Computed values

At the PBEsol on HSE06 geometries level, yttrium replacing hafnium complexed with an interstitial hydrogen atom in m-hafnia (charge +1, spin 1/2, about C1 symmetry) shows a total spin population on the H atoms of 0.00 electrons, a total spin population on the Hf atoms of -0.04 electrons, a total spin population on the O atoms of 1.05 electrons and a total spin population on the Y atoms of 0.00 electrons.